DFT results

compound & symmetry & case & functional & near-Fermi-level density of states (DOS, window half-width ≈ 0.4 eV) [states/eV per atom] \\
\hline
PtAu & P4/nmm & neutral vacancy on the Au sublattice ($\mathrm{V_{Au}}$), periodic cell with 36 atoms & r2SCAN+D3(BJ)-ATM & 0.838 \\
ScCoAl5 & P4/mmm & neutral Al vacancy (12-fold site), 28-atom cell & r2SCAN & 0.357 \\